[r2SCAN+rVV10] NaH2PO4 (Cc): density = 2.58 g/cm³, energy above competing phases = -6 meV/atom, cohesive energy = 4.55 eV/atom; vs measured: NaH2PO4 (P21/c): density = 2.36 g/cm³
[DFT (PBE)] hexagonal TbRhSn (P-62m): density = 9.85 g/cm³, states at Fermi level = 0.69 per eV per atom